Computed values

When the Al2Te3 analogue of monolayer α-In2Se3 (single-domain polarization reversal in a frozen cell, starting from fourfold metal below, sixfold above, reaction coordinate s = path length in all-atom coordinates) is calculated with r²SCAN+rVV10 (remark: not checked against measurements), the z of the middle anion minus the mean metal z at s = 2.07 Å is 0.13 angstrom, the z of the middle anion minus the mean metal z at s = 2.32 Å is 0.07 angstrom and the z of the middle anion minus the mean metal z at s = 2.61 Å is 0.00 angstrom.